[DFT (PBE)] rhombohedral LaGaO3 (R-3c), initial space group R3c: calculated band gap = 3.39 eV; vs measured: LaGaO3 (orthorhombic perovskite, Pnma): band gap 4.4 eV
[HSE06@PBE] AlOCl (Pmmn): calculated band gap = 7.27 eV
[DFT (PBEsol)] trigonal Mg3Zn2CdS3Se3 (P31m), ε_[0001] = +2.4%, uniaxial: mean electron effective mass = 0.15 m_e
[PBE+D4] trigonal Cd2Zn2S3Se (P3m1), ε_[0001] = +1%, uniaxial: calculated band gap = 1.11 eV
[DFT (PBEsol)] HfNI, 2D sheet, +2% equibiaxial in-plane strain: ionization energy = 5.27 eV
[DFT (r2SCAN)] monoclinic NbTiMo2Si8 (Pm): formation energy = -0.26 eV/atom
[DFT (PBEsol)] HfZrTi2O8 (I-4m2): hole mass (harmonic mean over directions) = 3.402 m_e
[DFT (PBE)] FePdB2 (Amm2): formation energy = -0.11 eV/atom
[r²SCAN+rVV10] monoclinic TaPtSe4 (P2/m), at 2 GPa: density of states within about 0.2 eV of the Fermi level = 0.532 states/eV per atom
[DFT (PBE)] orthorhombic Ca2HfSnO6 (Amm2): density = 5.638 g/cm³, mean distance to the nearest neighbour = 2.114 Å, lattice constant a = 4.088 Å, lattice constant b = 8.152 Å, lattice constant c = 8.368 Å, mean distance from the Hf site to its 5 nearest neighbours = 2.046 Å
[r²SCAN+rVV10] Pb4Sb2S5Te2 (R-3m), -0.8% uniaxial strain along [1-100]: mean electron effective mass = 0.13 m_e
[PW91] cubic TiSe (Pm-3m): density of states within about 0.4 eV of the Fermi level = 0.658 states/eV per atom